Simulation summary

PuB2O6 (space group C2) by r2SCAN+rVV10 shifted to the HSE06 gap => direct absorption onset at α = 1 μm⁻¹ 3.41 eV, theoretical onset energy in excess of the band gap Eg 0.06 eV, direct absorption onset at α = 10 μm⁻¹ 4.40 eV, direct-transition absorption coefficient α(589 nm) 0.00 per μm, ideal solar conversion efficiency of a 0.5 micron thick PV cell without phonon-assisted absorption 1.4 %
Ta3Rh4In (space group #51) by r2SCAN => closest Ta–Rh contact distance 2.71 Å, closest Rh–In contact distance 2.78 Å
RbCaRu2O8 (space group #164) by r2SCAN => magnitude of e²qQ/h at the Ca site 1.38 MHz, highest nuclear quadrupole resonance frequency of calcium 0.295 MHz, Vzz at the Ru nucleus 2.50 ×10²¹ V/m², ruthenium electric field gradient (EFG) asymmetry parameter 0.00, magnitude of e²qQ/h at the Ru site 27.8 MHz, highest nuclear quadrupole resonance frequency of ruthenium 8.35 MHz
Na2WTe4O12 (space group #15) by r2SCAN => elastic stiffness constant C44 23.6 GPa, elastic stiffness constant C55 20.6 GPa, elastic stiffness constant C66 28.0 GPa, elastic stiffness constant C15 0.3 GPa, elastic stiffness constant C25 -9.7 GPa, elastic stiffness constant C35 9.3 GPa
IrPt2Cu (space group #166) by r2SCAN => closest Pt–Cu contact distance 2.64 Å, shortest Ir–Ir distance 2.73 Å
LaPd2Pt (space group #123) by r2SCAN => ΔHf -0.86 eV/atom
Mg2Zn2Ga3 (space group #12) by r2SCAN => shear modulus 17.9 GPa, elastic modulus 48.9 GPa, Poisson ratio 0.37, crystal density 5.17 g/cm³, bulk modulus (K) 61.2 GPa, universal anisotropy factor AU 2.0
MgBeO2 (space group #33) by r2SCAN => elastic stiffness constant C11 250 GPa, elastic stiffness constant C12 133 GPa, elastic stiffness constant C13 103 GPa, elastic stiffness constant C22 270 GPa, elastic stiffness constant C23 127 GPa, elastic stiffness constant C33 258 GPa
Sc2W3Si4 (space group #62) by r2SCAN => Vzz at the Sc nucleus -1.01 ×10²¹ V/m², scandium electric field gradient (EFG) asymmetry parameter 0.77, magnitude of e²qQ/h at the Sc site 5.36 MHz, highest nuclear quadrupole resonance frequency of scandium 1.07 MHz
Cs2CuMnCl6 (space group #129) by r2SCAN+U+rVV10 => effective mass of electrons in the (001) plane 0.61 m_e
Cs2Pd4U6S17 (space group #128) by r2SCAN => effective hole mass parallel to the ab plane 3.3 m_e, hole mass parallel to the c-axis 3.2 m_e
AgPa2NbO8 (space group #82) by r2SCAN => effective mass of electrons in the (001) plane 4.3 m_e
Pd6ZnSb2 (space group #189) by r2SCAN => plasma energy ħω_p 4.29 eV, root-mean-square Fermi velocity 6.24 ×10⁵ m/s, electrical resistivity times electron MFP 17.5 ×10⁻¹⁶ Ω m², min. plasma freq. 4.18 eV, plasma frequency along the direction where it is highest 4.51 eV, ρ0λ along the best axis 14.8 ×10⁻¹⁶ Ω m²
KTl3Np2Te6 (space group #12) by r2SCAN+rVV10 => absolute local spin moment on Np including SOC 3.47 μ_B
Ca(SCN)2 (space group C2/c) by HSE06 => theoretical direct band gap 4.76 eV, theoretical Eg (with SOC) 4.59 eV
CoRh3Pt12 (space group #123) by r2SCAN => ΔHf -0.04 eV/atom